DFT results

When F2 adsorbed on Si(100)-(2×1), with one F on each dimer atom (coverage 0.85 per nm², intact) is calculated with r2SCAN+rVV10 (remark: at best metastable, as a reacted form is lower in r2SCAN+rVV10), the shortest non-bonded adsorbate F to surface Si distance is 3.00 Å and the largest change in F-F bond length on adsorption is 0.020 Å. When octafluorocyclobutane adsorbed on amorphous SiO2 with 4.1 Si-CH3 per nm² (coverage 0.69 per nm², intact) is calculated with r2SCAN+rVV10 (remark: one small patch, and a learned potential made the glass), the shortest non-bonded adsorbate F to surface Si distance is 3.21 Å.